Relaxed structures from a DFT study of S on As's site at the As core of the 30° Shockley partial in AlAs (F-43m)

They can include metastable forms and reference structures, such as a clean host or a free molecule. Learned potentials proposed many of the starting structures, and made any amorphous part.

The defect in the dipole's cell (Al288As287S, charge +1), relaxed in r2SCAN:
576
Lattice="21.4726 -19.6914 0.9582 20.3661 19.6914 -0.876 0 0 16.0645" pbc="T T T"
As 12.514 9.408 -0.379
Al 14.849 10.218 -0.259
Al 28.775 10.273 -0.305
As 17.209 6.134 -0.207
As 24.188 6.143 -0.169
Al 19.532 6.951 -0.172
Al 26.493 6.974 -0.225
As 19.515 9.411 -0.189
As 26.472 9.428 -0.228
Al 21.836 10.232 -0.181
As 14.877 12.688 -0.238
Al 17.213 13.502 -0.161
Al 24.168 13.518 -0.171
As 21.945 2.86 -0.088
Al 17.265 3.675 -0.137
Al 24.247 3.688 -0.112
As 21.85 12.692 -0.148
As 17.276 15.967 -0.076
As 24.213 15.976 -0.097
Al 15.097 0.401 0.043
Al 22.076 0.405 0.036
Al 19.616 16.802 -0.05
As 12.793 -0.43 0.122
Al 26.914 -2.874 0.233
Al 12.956 -2.88 0.279
As 29.342 -6.962 0.383
As 31.689 -3.614 0.373
Al 10.701 -6.13 0.488
Al 31.67 -6.114 0.475
As 10.66 -3.673 0.527
As 8.402 -6.974 0.606
Al 6.165 -2.881 0.736
Al 34.052 -2.903 0.777
As 6.362 -0.424 0.858
Al 4.061 0.417 0.937
As 34.323 -0.43 1.102
As 41.264 -0.425 1.057
Al 38.976 0.42 1.115
As 4.258 2.873 1.194
Al 6.617 3.661 1.262
Al 34.607 3.789 1.43
As 6.662 6.131 1.356
Al 32.257 0.672 1.519
As 34.595 6.222 1.492
Al 9.005 6.92 1.547
As 32.28 3.047 1.641
Al 11.347 10.245 1.608
As 11.406 2.787 1.668
As 13.698 6.117 1.709
Al 29.952 7.021 1.664
As 29.942 9.461 1.682
Al 13.732 3.647 1.788
Al 27.693 3.714 1.825
As 20.705 6.136 1.843
As 27.66 6.163 1.779
Al 16.027 6.941 1.788
Al 23.018 6.957 1.836
As 16.019 9.407 1.762
As 22.995 9.412 1.824
Al 18.348 10.223 1.816
Al 25.307 10.236 1.789
As 18.369 12.687 1.847
As 25.309 12.688 1.824
As 18.454 2.861 1.889
As 25.412 2.862 1.904
Al 20.766 3.679 1.905
Al 20.695 13.51 1.868
As 20.75 15.971 1.948
Al 23.077 16.811 1.931
As 16.3 -0.419 2.05
As 30.195 -0.409 2.048
Al 18.598 0.406 2.028
Al 25.57 0.41 2.031
As 23.271 -0.42 2.05
As 18.766 -16.812 2.191
Al 21.091 -15.983 2.158
As 21.149 -13.523 2.239
Al 23.477 -12.705 2.248
Al 21.144 -6.145 2.248
As 21.086 -3.689 2.178
Al 16.424 -2.872 2.194
Al 23.4 -2.876 2.187
Al 11.593 0.348 2.152
Al 16.547 -12.672 2.293
As 16.537 -10.224 2.323
As 23.497 -10.243 2.278
Al 18.854 -9.412 2.279
Al 25.827 -9.435 2.323
As 18.828 -6.959 2.262
As 25.821 -6.968 2.298
Al 14.18 -6.152 2.336
As 14.127 -3.702 2.279
As 28.118 -3.683 2.281
Al 30.452 -2.876 2.334
Al 11.89 -9.418 2.441
Al 28.149 -6.156 2.369
As 30.496 -10.288 2.465
As 11.872 -6.972 2.462
As 32.838 -6.959 2.516
Al 7.252 -6.175 2.637
Al 9.558 -2.849 2.625
Al 35.181 -6.178 2.718
As 7.271 -3.734 2.715
As 35.23 -3.7 2.799
Al 37.59 -2.895 2.892
As 2.872 -0.415 2.932
Al 7.497 0.409 2.928
Al 0.577 0.418 2.998
As 37.763 -0.426 3.091
Al 35.5 0.468 3.148
As 9.646 -0.528 3.258
As 7.773 2.855 3.286
As 35.675 2.909 3.425
Al 33.441 7.014 3.524
Al 10.156 3.576 3.602
As 10.174 6.069 3.586
As 12.512 9.406 3.639
Al 31.085 3.803 3.675
As 31.119 6.23 3.661
Al 12.502 6.923 3.691
Al 28.775 10.25 3.706
As 14.954 2.843 3.824
As 28.842 2.896 3.848
As 17.212 6.133 3.81
As 24.185 6.139 3.844
Al 19.534 6.949 3.845
Al 26.488 6.97 3.792
As 19.514 9.408 3.827
As 26.468 9.419 3.786
Al 14.844 10.223 3.757
Al 21.834 10.228 3.836
As 14.868 12.697 3.78
Al 24.16 13.513 3.844
As 21.943 2.857 3.923
Al 17.27 3.675 3.879
Al 24.241 3.686 3.903
As 21.843 12.687 3.868
Al 17.205 13.505 3.854
As 17.258 15.972 3.94
As 24.199 15.971 3.923
As 19.79 -0.418 4.041
Al 22.085 0.403 4.036
Al 28.994 0.46 4.029
Al 19.597 16.804 3.964
As 12.905 -0.446 4.142
As 26.729 -0.425 4.07
Al 15.175 0.392 4.074
As 22.228 -16.812 4.158
Al 17.636 -15.97 4.214
Al 24.566 -15.989 4.168
As 17.607 -3.695 4.2
As 24.585 -3.695 4.218
Al 19.91 -2.872 4.174
As 17.675 -13.514 4.29
As 24.631 -13.527 4.255
Al 19.997 -12.696 4.254
Al 26.97 -12.726 4.318
As 26.996 -10.255 4.342
As 20.007 -10.238 4.285
Al 15.376 -9.42 4.342
Al 22.33 -9.424 4.283
As 15.353 -6.972 4.329
As 22.313 -6.964 4.264
Al 24.637 -6.157 4.292
Al 17.661 -6.148 4.27
Al 12.983 -2.894 4.306
Al 26.906 -2.883 4.259
As 13.063 -10.241 4.423
As 29.338 -6.963 4.404
As 31.687 -3.624 4.411
Al 29.33 -9.446 4.45
Al 10.732 -6.215 4.516
Al 31.669 -6.125 4.498
As 8.409 -7.002 4.618
As 10.717 -3.787 4.554
Al 6.147 -2.879 4.741
Al 34.048 -2.894 4.807
As 6.261 -0.415 4.89
Al 3.992 0.426 4.98
As 34.295 -0.417 5.128
As 41.208 -0.42 5.06
Al 38.916 0.422 5.128
As 4.238 2.881 5.221
Al 6.594 3.685 5.282
As 6.653 6.148 5.384
Al 34.596 3.787 5.473
As 34.589 6.22 5.523
Al 9.002 6.922 5.558
Al 11.345 10.246 5.624
Al 32.243 0.674 5.67
As 11.39 2.76 5.67
As 32.267 3.052 5.68
As 13.691 6.102 5.721
Al 29.944 7.015 5.688
As 29.942 9.45 5.695
Al 13.728 3.627 5.794
As 27.651 6.16 5.796
Al 16.022 6.933 5.801
As 16.015 9.401 5.774
As 22.991 9.405 5.84
Al 18.344 10.219 5.83
Al 25.303 10.222 5.805
As 25.297 12.671 5.837
As 18.468 2.86 5.903
As 25.397 2.859 5.92
Al 20.776 3.679 5.923
Al 27.676 3.714 5.861
As 20.708 6.134 5.859
Al 23.02 6.951 5.854
As 18.362 12.682 5.859
Al 20.686 13.505 5.881
Al 23.051 16.807 5.94
Al 18.652 0.408 6.049
As 20.731 15.966 5.958
As 16.377 -0.428 6.069
As 23.238 -0.426 6.066
As 30.166 -0.42 6.076
Al 11.612 0.32 6.105
Al 25.526 0.407 6.051
As 18.746 -16.812 6.211
Al 21.074 -15.981 6.174
As 21.08 -3.693 6.197
Al 16.456 -2.882 6.21
Al 23.392 -2.881 6.206
As 21.141 -13.522 6.255
Al 16.542 -12.675 6.316
Al 23.469 -12.704 6.264
As 16.533 -10.227 6.345
As 23.492 -10.243 6.295
Al 18.85 -9.415 6.298
Al 25.823 -9.438 6.342
As 18.824 -6.961 6.282
As 25.816 -6.971 6.316
Al 21.139 -6.149 6.266
As 14.169 -3.729 6.287
As 28.108 -3.687 6.306
Al 14.2 -6.177 6.351
Al 28.144 -6.16 6.391
Al 30.442 -2.883 6.373
As 30.495 -10.287 6.482
Al 11.907 -9.478 6.459
As 11.912 -7.052 6.473
As 32.837 -6.959 6.538
Al 7.242 -6.211 6.641
Al 9.56 -3.034 6.604
Al 35.176 -6.164 6.739
As 7.239 -3.77 6.718
As 35.217 -3.686 6.831
Al 37.578 -2.886 6.913
As 2.799 -0.418 6.948
Al 7.341 0.419 6.949
Al 0.525 0.424 7.003
As 37.729 -0.419 7.12
As 9.526 -0.624 7.183
Al 35.446 0.455 7.243
As 7.773 2.843 7.296
As 35.659 2.904 7.463
Al 10.168 3.576 7.608
As 10.172 6.066 7.597
Al 33.433 7.01 7.565
Al 31.076 3.808 7.724
As 31.107 6.237 7.681
Al 12.504 6.923 7.702
As 12.512 9.405 7.654
Al 28.772 10.24 7.719
As 14.964 2.847 7.832
As 17.215 6.135 7.822
Al 26.489 6.962 7.817
As 19.513 9.408 7.842
As 26.466 9.41 7.803
Al 14.845 10.221 7.77
As 14.871 12.692 7.789
As 21.945 2.856 7.946
As 28.831 2.89 7.861
Al 17.28 3.677 7.889
Al 24.245 3.681 7.932
As 24.185 6.135 7.864
Al 19.536 6.949 7.86
Al 21.832 10.225 7.851
As 21.836 12.683 7.882
Al 17.207 13.504 7.868
Al 24.152 13.503 7.854
As 17.263 15.968 7.949
As 24.174 15.96 7.928
Al 15.216 0.4 8.048
Al 28.944 0.447 8.038
Al 19.598 16.803 7.98
As 12.963 -0.463 8.067
As 19.789 -0.418 8.086
As 26.68 -0.426 8.071
Al 22.085 0.402 8.073
As 22.212 -16.809 8.173
Al 17.616 -15.974 8.239
Al 24.548 -15.979 8.185
As 17.61 -3.695 8.231
As 24.574 -3.7 8.235
Al 19.913 -2.873 8.199
As 17.67 -13.517 8.312
As 24.623 -13.52 8.274
Al 19.991 -12.698 8.273
Al 26.962 -12.721 8.344
As 20.003 -10.24 8.303
Al 22.326 -9.427 8.302
As 22.308 -6.968 8.282
Al 24.63 -6.161 8.31
Al 17.663 -6.149 8.295
Al 13.017 -2.916 8.292
Al 26.891 -2.879 8.28
As 26.993 -10.252 8.364
Al 15.374 -9.423 8.368
As 15.355 -6.974 8.361
As 29.338 -6.965 8.422
As 31.691 -3.621 8.435
As 13.062 -10.243 8.468
Al 29.329 -9.446 8.468
Al 10.752 -6.305 8.498
Al 31.667 -6.115 8.517
As 10.783 -3.899 8.5
As 8.407 -7.015 8.625
Al 6.114 -2.9 8.739
Al 34.047 -2.829 8.843
As 6.143 -0.431 8.894
Al 3.905 0.441 8.987
As 41.226 -0.423 9.087
Al 38.94 0.418 9.135
As 34.183 -0.367 9.196
As 4.231 2.885 9.231
Al 6.601 3.669 9.297
As 6.654 6.135 9.403
Al 34.543 3.771 9.508
As 34.588 6.211 9.552
Al 9.002 6.914 9.575
Al 11.346 10.245 9.64
As 11.439 2.806 9.675
As 32.235 3.03 9.681
As 13.706 6.129 9.733
Al 29.944 7.03 9.708
As 29.939 9.467 9.716
As 9.582 -0.621 9.754
Al 13.76 3.665 9.802
As 27.658 6.154 9.819
Al 16.035 6.947 9.815
As 16.021 9.41 9.789
Al 18.349 10.225 9.847
Al 25.307 10.228 9.82
As 25.303 12.68 9.847
As 18.459 2.86 9.922
As 25.413 2.86 9.946
Al 20.771 3.677 9.942
Al 27.704 3.7 9.896
As 20.707 6.134 9.877
Al 23.02 6.953 9.872
As 22.994 9.408 9.856
As 18.365 12.688 9.877
Al 20.69 13.508 9.898
As 30.076 -0.435 10.012
Al 11.782 0.381 10.015
As 20.737 15.969 9.977
Al 23.06 16.806 9.959
As 16.318 -0.419 10.106
As 23.248 -0.425 10.098
Al 18.615 0.407 10.08
Al 25.541 0.406 10.083
As 18.748 -16.815 10.225
Al 21.07 -15.981 10.193
As 21.081 -3.693 10.221
Al 16.446 -2.873 10.233
Al 23.392 -2.88 10.228
As 21.14 -13.523 10.273
Al 16.534 -12.678 10.338
Al 23.467 -12.705 10.286
As 23.489 -10.245 10.314
Al 18.85 -9.417 10.318
As 18.826 -6.962 10.305
As 25.809 -6.977 10.333
Al 21.141 -6.149 10.286
As 14.154 -3.711 10.315
As 28.091 -3.7 10.319
Al 32.205 0.677 10.334
As 16.534 -10.228 10.368
Al 25.819 -9.44 10.362
Al 14.191 -6.163 10.373
Al 28.135 -6.164 10.406
Al 9.573 -3.007 10.419
Al 30.408 -2.85 10.363
As 30.496 -10.292 10.498
Al 11.9 -9.446 10.498
As 11.893 -7.01 10.524
As 32.84 -6.96 10.552
Al 7.248 -6.198 10.646
Al 35.182 -6.17 10.747
As 7.259 -3.752 10.702
As 35.241 -3.701 10.827
Al 7.503 0.388 10.782
Al 37.597 -2.89 10.926
As 2.819 -0.422 10.995
Al 0.538 0.422 11.042
As 37.805 -0.432 11.127
Al 35.517 0.387 11.196
As 7.821 2.807 11.29
As 35.666 2.861 11.461
Al 10.189 3.576 11.619
As 10.181 6.064 11.612
Al 33.431 7.031 11.578
Al 31.137 3.846 11.723
As 31.105 6.273 11.705
Al 12.509 6.925 11.719
As 12.514 9.406 11.67
Al 28.777 10.265 11.739
As 17.211 6.134 11.84
Al 26.495 6.973 11.829
As 26.472 9.426 11.82
Al 14.848 10.221 11.787
As 14.874 12.691 11.806
As 14.946 2.853 11.853
As 28.891 2.869 11.882
Al 17.271 3.675 11.91
Al 24.247 3.684 11.946
As 24.19 6.14 11.881
Al 19.535 6.95 11.877
As 19.516 9.41 11.859
Al 21.837 10.231 11.868
As 21.849 12.691 11.897
Al 17.209 13.503 11.888
Al 24.168 13.516 11.87
As 24.213 15.976 11.939
As 21.945 2.859 11.964
As 17.269 15.967 11.972
Al 19.606 16.802 12.002
As 12.798 -0.438 12.131
As 19.779 -0.416 12.103
As 26.701 -0.423 12.112
Al 15.109 0.403 12.081
Al 22.08 0.404 12.093
Al 28.993 0.396 12.056
As 22.22 -16.81 12.188
Al 17.606 -15.983 12.249
Al 24.558 -15.984 12.205
Al 19.907 -2.87 12.218
As 17.673 -13.524 12.326
As 24.628 -13.524 12.293
Al 19.991 -12.701 12.291
As 20.006 -10.242 12.321
Al 22.327 -9.427 12.32
As 22.31 -6.968 12.301
Al 24.632 -6.159 12.327
Al 17.66 -6.142 12.313
As 17.602 -3.688 12.251
As 24.577 -3.699 12.255
Al 12.975 -2.889 12.305
Al 26.893 -2.876 12.294
Al 26.968 -12.727 12.363
As 26.998 -10.256 12.38
Al 15.376 -9.409 12.385
As 15.35 -6.959 12.38
As 29.345 -6.96 12.433
As 31.705 -3.598 12.424
As 13.064 -10.221 12.492
Al 29.333 -9.444 12.482
Al 10.708 -6.154 12.514
Al 31.672 -6.098 12.523
As 10.675 -3.69 12.499
As 8.403 -6.98 12.644
Al 6.165 -2.883 12.744
Al 34.085 -2.866 12.836
As 6.375 -0.42 12.848
Al 32.288 0.677 12.933
Al 4.063 0.415 12.971
As 41.237 -0.426 13.12
As 34.424 -0.447 13.234
Al 38.951 0.416 13.163
As 4.266 2.871 13.238
Al 6.634 3.642 13.304
As 6.668 6.115 13.412
Al 34.577 3.779 13.486
As 34.602 6.218 13.553
Al 9.008 6.915 13.59
As 11.392 2.778 13.714
As 32.293 3.007 13.694
Al 29.946 7.044 13.725
As 29.938 9.483 13.739
Al 11.346 10.247 13.654
Al 13.734 3.639 13.832
As 13.692 6.109 13.754
As 27.662 6.161 13.83
Al 16.025 6.936 13.834
As 16.018 9.403 13.807
Al 25.312 10.242 13.837
As 18.454 2.862 13.94
Al 27.71 3.705 13.867
As 20.707 6.137 13.893
Al 23.021 6.959 13.886
As 22.999 9.416 13.873
Al 18.348 10.222 13.864
As 18.371 12.686 13.893
As 25.313 12.698 13.868
Al 20.698 13.511 13.915
As 25.419 2.864 13.958
Al 20.768 3.679 13.957
As 20.758 15.972 13.992
Al 23.088 16.81 13.973
As 16.279 -0.413 14.11
As 23.254 -0.421 14.117
As 30.305 -0.358 14.059
Al 11.638 0.358 14.145
Al 18.588 0.407 14.086
Al 25.548 0.41 14.098
As 18.755 -16.814 14.236
Al 21.078 -15.983 14.208
As 21.082 -3.69 14.236
Al 16.421 -2.867 14.245
Al 23.395 -2.876 14.243
As 21.146 -13.523 14.289
Al 16.545 -12.671 14.346
Al 23.472 -12.703 14.302
As 23.497 -10.241 14.329
Al 18.854 -9.412 14.332
As 18.828 -6.958 14.319
As 25.824 -6.965 14.347
Al 21.142 -6.146 14.301
As 14.119 -3.689 14.328
As 28.126 -3.675 14.324
As 16.539 -10.222 14.38
Al 25.826 -9.432 14.374
Al 14.176 -6.141 14.387
Al 28.152 -6.146 14.415
Al 30.447 -2.808 14.358
S 9.556 -0.607 14.404
As 30.498 -10.292 14.512
Al 11.885 -9.395 14.5
As 11.861 -6.942 14.521
As 32.839 -6.957 14.562
Al 9.559 -2.909 14.561
Al 7.258 -6.17 14.674
As 7.263 -3.715 14.741
Al 35.185 -6.184 14.768
As 35.243 -3.716 14.85
Al 37.597 -2.893 14.947
Al 7.525 0.376 14.917
As 2.895 -0.417 14.975
Al 0.594 0.418 15.042
As 37.815 -0.432 15.17
Al 35.555 0.451 15.21
As 7.826 2.807 15.323
As 35.69 2.899 15.467
As 10.178 6.075 15.633
Al 33.435 7.033 15.569
Al 10.188 3.591 15.669
Al 31.115 3.8 15.68
As 31.121 6.235 15.708
Al 12.509 6.926 15.741
As 14.943 2.852 15.875
As 28.866 2.897 15.89
Al 29.046 0.453 16.007
As 19.773 -0.415 16.104
As 26.763 -0.416 16.11
As 22.235 -16.812 16.2
Al 24.574 -15.993 16.212
Al 19.901 -2.87 16.228
Al 17.638 -15.971 16.263
As 17.682 -13.515 16.338
As 24.635 -13.53 16.302
Al 20.001 -12.695 16.305
As 20.012 -10.237 16.334
Al 22.333 -9.422 16.333
As 22.318 -6.962 16.314
Al 24.641 -6.153 16.339
Al 17.655 -6.141 16.322
As 17.593 -3.687 16.256
As 24.593 -3.691 16.266
Al 26.973 -12.729 16.367
As 26.999 -10.257 16.39
Al 15.373 -9.407 16.392
As 15.344 -6.958 16.384
As 13.056 -10.214 16.483
Al 29.332 -9.446 16.497
